Computed values

Q: What does LDA give for a neutral vacancy on the Sn sublattice in orthorhombic GeO8SiSn2 (space group Immm, #71) (supercell size: 24 atoms, reference: pure elements) (remark: doubtful: it includes the strain energy of another functional's geometry)?
A: The defect formation energy is 10.80 eV.

Q: What does PW91 give for tetragonal IrPd (space group P4/mmm, #123)?
A: The density of states within about 0.4 eV of the Fermi level is 1.395 states/eV per atom and the energy of mixing from Pd and Ir in the Fm-3m structure is 186.8 meV/atom.

Q: What does PBEsol give for tetragonal FH2In (space group P4/mmm, #123)?
A: The density of states within about 0.4 eV of the Fermi level is 0.066 states/eV per atom.

Q: What does PBE+D3 give for a neutral vacancy on the C sublattice (site 3 of 3) in monoclinic C3Si7 (space group Cm, #8) (Si-rich limit, 30-atom supercell) (remark: doubtful: it includes the strain energy of another functional's geometry)?
A: The defect formation energy is -0.77 eV.

Q: What does PBEsol give for hexagonal Hf2N6W3Zr (space group P-6, #174)?
A: The lattice constant a is 5.230 Å and the lattice constant c is 5.825 Å.

Q: What does PBE give for a (110)-oriented surface of orthorhombic CaO3Se (space group Pnma, #62) (thickness t = 10.3 Å)?
A: The ionization energy is 6.13 eV.

Task: estimate the AM05 result for a sheet of monoclinic S6Sn2Ti (space group C2/m, #12) (thickness 1 layer).
Answer: ionization energy 6.28 eV

Task: estimate the PBE result for a (11-20)-oriented surface of trigonal MnNiSeTe (space group P3m1, #156) (thickness t = 5.8 Å).
Answer: surface energy 0.17 J/m2

Q: What does PBEsol give for cubic Sr (space group Im-3m, #229) (remark: doubtful: the average over energy may be far from the value at the Fermi level itself, and can even change the other way)?
A: The density of states within about 0.4 eV of the Fermi level is 1.298 states/eV per atom.

Task: estimate the PBEsol result for rhombohedral CdS3SeZn3 (space group R3m, #160).
Answer: static permittivity 9.7

Q: What does PBE+D3(BJ) give for a (100)-oriented surface of tetragonal FLaTe (space group P4/nmm, #129) (thickness t = 8.5 Å)?
A: The calculated band gap is 1.57 eV.

Q: What does PBEsol give for hexagonal Ca3S2Se (space group P-6m2, #187)?
A: The elastic Debye temperature is 388.7 K.

Task: estimate the rSCAN result for a (100)-oriented surface of orthorhombic Al2As5Ga3 (space group Imm2, #44) (thickness t = 8.1 Å).
Answer: ionization energy 5.45 eV

Task: estimate the PBEsol result for Si incorporated on the In sublattice (next to 4 Sb) in trigonal AlAsIn2Sb2 (space group P3m1, #156) (12.5% Si doping).
Answer: density of states within about 0.4 eV of the Fermi level 0.149 states/eV per atom

Task: estimate the PBEsol result for Hg incorporated on the Al sublattice (next to 3 Al) in orthorhombic Al3InLa2 (space group Pmm2, #25) (1 of 12 replaced).
Answer: substitution energy -0.17 eV

Q: What does PET-OMat-S (machine-learned potential) give for orthorhombic GePt2Si (space group Pmma, #51)?
A: The lowest optical phonon at the zone centre (negative if imaginary) is 39.51 cm⁻¹.